Calculated properties

compound	symmetry	method	result
Bi2Cl	Pnma	HSEsol	volume 34 Å³/atom
TlCuCl2F	#67	r²SCAN+rVV10	density 5.93 g/cm³; energy above competing phases 50 meV/atom; cohesive energy 3.25 eV/atom
MnVO3	#148	r²SCAN+rVV10	formation energy -2.4 eV/atom
U2O2Te	#139	r²SCAN+rVV10	computed least direct gap 0.37 eV
Cs4Pu3O12	#71	r2SCAN meta-GGA	net magnetic moment 0.0 μB/atom
Co2Mn2TeSe3	P-3m1	r²SCAN+rVV10	volume 18 Å³/atom
Y2Te3	#12	HSE06 hybrid DFT	computed band gap 0.3 eV
Mn3Ni3Ga2	#187	r2SCAN meta-GGA	computed band gap 0.0 eV